Formula; Space group; Case; Functional; Remark; Result
ZrTi4N5; I4/m; (001) surface, 4.3 Å film; GGA-PBEsol; -; "mean NN distance 2.073 angstrom; film thickness t from the outermost nuclear positions 2.257 angstrom; shortest interatomic distance d_min 2.056 angstrom"
Hf2 S6 Zr1; R-3, rhombohedral; 2D slab, 2 layers thick; PBE+D3(BJ); -; "mean NN distance 2.545 angstrom; geometric thickness (center to center of the outermost atoms) 8.696 angstrom; average layer spacing d_avg 5.777 angstrom"
NaYBi; I4/mmm; (100) surface, 4.5 Å film; GGA-PBE; -; "mean NN distance 3.195 angstrom; film thickness t from the outermost nuclear positions 2.978 angstrom; shortest interatomic distance d_min 3.042 angstrom"
rock-salt PbTe; Fm-3m; (001) surface, 12.9 Å film; GGA-PBEsol; -; "mean NN distance 3.054 angstrom; film thickness t from the outermost nuclear positions 9.762 angstrom; shortest interatomic distance d_min 3.035 angstrom"
In2TeSe; R3m; sheet, 2 layers; PBE+D3(BJ); -; "mean NN distance 2.755 angstrom; geometric thickness (center to center of the outermost atoms) 13.96 angstrom; average layer spacing d_avg 8.482 angstrom"
Ge1 S1 Se1 Sn1; R3m, rhombohedral; (11-20) face, slab thickness = 8.0 Å; r²SCAN; -; "mean NN distance 2.545 angstrom; film thickness t from the outermost nuclear positions 6.291 angstrom; shortest interatomic distance d_min 2.499 angstrom"
Ag1 In1 S1 Se1; R3m, rhombohedral; (11-20) face, slab thickness = 7.7 Å; GGA-PBEsol; -; "mean NN distance 2.493 angstrom; film thickness t from the outermost nuclear positions 7.050 angstrom; shortest interatomic distance d_min 2.378 angstrom"
Fe2O3 (iron(III) oxide); R-3c, rhombohedral; (10-11) face, slab thickness = 7.8 Å; GGA-PBEsol; -; "mean NN distance 1.822 angstrom; film thickness t from the outermost nuclear positions 7.409 angstrom; shortest interatomic distance d_min 1.753 angstrom"
Pb5S4Te; I4/m; (110) surface, 13.4 Å film; GGA-PBEsol; -; "mean NN distance 2.770 angstrom; film thickness t from the outermost nuclear positions 11.90 angstrom; shortest interatomic distance d_min 2.668 angstrom"
Mn (manganese); P4132, cubic; (001) face, slab thickness = 4.4 Å; LDA; doubtful; "mean NN distance 2.172 angstrom; film thickness t from the outermost nuclear positions 3.604 angstrom; shortest interatomic distance d_min 2.095 angstrom"
Na2 O1 Se1; P4/mmm, tetragonal; (110) face, slab thickness = 6.2 Å; GGA-PBE; -; "mean NN distance 2.521 angstrom; film thickness t from the outermost nuclear positions 4.333 angstrom; shortest interatomic distance d_min 2.420 angstrom"
3R-copper scandium oxide; -; (10-10) face, slab thickness = 3.7 Å; GGA-PBEsol; -; "mean NN distance 1.859 angstrom; film thickness t from the outermost nuclear positions 3.473 angstrom; shortest interatomic distance d_min 1.746 angstrom"
Ga1 Sb1 Ti1; Fdd2, orthorhombic; (100) face, slab thickness = 5.3 Å; GGA-PBEsol; -; "mean NN distance 2.597 angstrom; film thickness t from the outermost nuclear positions 3.620 angstrom; shortest interatomic distance d_min 2.574 angstrom"
TiC; P63/mmc; (0001) surface, 17.2 Å film; GGA-PBE; -; "mean NN distance 2.083 angstrom; film thickness t from the outermost nuclear positions 14.96 angstrom; shortest interatomic distance d_min 2.069 angstrom"
Ag; -; (001) film, about 10 Å thick, with Fe for the outermost Ag; GGA-PBE; -; "mean NN distance 2.780 angstrom; geometric thickness (center to center of the outermost atoms) 7.754 angstrom; distance from a substituted site to the nearest host atom in the film 2.743 angstrom"
CuO (cupric oxide); -; (101) slab, thickness ~8 Å, Se replacing the outermost O atoms; GGA-PBEsol; -; "mean NN distance 1.967 angstrom; geometric thickness (center to center of the outermost atoms) 7.952 angstrom; distance from a substituted site to the nearest host atom in the film 2.245 angstrom"
bcc iron; -; (001) face, slab thickness = 5.7 Å; GGA-PBE; -; "mean NN distance 2.437 angstrom; film thickness t from the outermost nuclear positions 4.284 angstrom; shortest interatomic distance d_min 2.437 angstrom"
Ru1 S1 Sb1; P21/c, monoclinic; (001) face, slab thickness = 5.7 Å; GGA-PBEsol; -; "mean NN distance 2.377 angstrom; film thickness t from the outermost nuclear positions 3.967 angstrom; shortest interatomic distance d_min 2.275 angstrom"
Nb1 Se3 Ta1; P21/m, monoclinic; (010) face, slab thickness = 3.4 Å; GGA-PBE; -; "mean NN distance 2.525 angstrom; film thickness t from the outermost nuclear positions 3.375 angstrom; shortest interatomic distance d_min 2.495 angstrom"
NaLaGa8; C2/m; (010) surface, 8.9 Å film; GGA-PBE; -; "mean NN distance 2.759 angstrom; film thickness t from the outermost nuclear positions 7.061 angstrom; shortest interatomic distance d_min 2.590 angstrom"
Ge1 Mg1 Mn1; -; (001) slab, thickness ~13 Å, Al replacing the outermost Mg atoms; GGA-PBEsol; -; "mean NN distance 2.564 angstrom; geometric thickness (center to center of the outermost atoms) 9.999 angstrom; distance from a substituted site to the nearest host atom in the film 2.594 angstrom"
WReMoS6; -; sheet; GGA-PBEsol; -; "mean NN distance 2.386 angstrom; geometric thickness (center to center of the outermost atoms) 3.142 angstrom; lattice constant a 5.418 angstrom; mean interatomic distance between molybdenum and its 6 nearest neighbouring atoms 2.401 angstrom; mean interatomic distance between rhenium and its 6 nearest neighbouring atoms 2.381 angstrom"
FeSi-type RuSi; P213; (001) surface, 9.5 Å film; GGA-PBE; -; "mean NN distance 2.415 angstrom; film thickness t from the outermost nuclear positions 7.827 angstrom; shortest interatomic distance d_min 2.390 angstrom"
Rb1 Sn3; P63/mmc, hexagonal; (0001) face, slab thickness = 10.7 Å; GGA-PBEsol; -; "mean NN distance 3.209 angstrom; film thickness t from the outermost nuclear positions 9.198 angstrom; shortest interatomic distance d_min 2.985 angstrom"